Simulation summary

According to DFT-r2SCAN, a Ba atom occupying a La lattice site in La2Ir2Cu [#12] (1 in 12) has a lattice constant a of 9.617 Å, a lattice constant b of 5.816 Å, a lattice constant c of 4.304 Å, a mean distance from the doped site to its 15 nearest neighbours of 3.387 Å and a change in volume per atom of 0.750 %. According to DFT-HSE06, Mg4Ni3Cu [C2/m] has a density of states within about 0.4 eV of the Fermi level of 0.385 states/eV per atom. According to DFT-PBEsol, a neutral Ti-on-Fe antisite defect (site 3 of 4) in Ti3Fe8Pt [#156] (36-atom cell) has a density of states within about 0.4 eV of the Fermi level of 1.181 states/eV per atom, a spin polarisation near the Fermi level of -9.83 %, a net spin moment of the cell of 22.51 μB and a largest spin moment on one atom of 1.471 μB. According to DFT-PBEsol, FeCo8Ni [#6] has a lattice constant a of 2.455 Å, a lattice constant b of 3.981 Å and a lattice constant c of 10.75 Å.